{"compound": "Cs2FI", "space_group": "No. 127", "method": "SevenNet-0 (machine-learned potential)", "c44 [GPa]": 2.05, "isotropic Poisson ratio (VRH)": 0.334}